DFT results

crystal & system & method & remark & core-level Ru 3d5/2 binding energy (from the Fermi level, calibrated to one measured line) [eV] & core-level Ru 3d5/2 binding-energy shift (relative to the substrate's own line) [eV] \\
\hline
Ru(0001)-(2×2) with 0.25 ML of O in hcp sites & surface Ru atom (bonded to H and 9 Ru; 1.2 Å below the adsorbate-free surface's top heavy atom) beside reacted Sn(NMe2)4 (split into C6H18N3Sn (on Ru) and C2H6N (on Ru)), θ = 0.99 nm⁻² & PBEsol ΔSCF on r²SCAN+rVV10 geometries & its lab check passed, but had no case like this; other products may be lower & 279.63 & -0.36 \\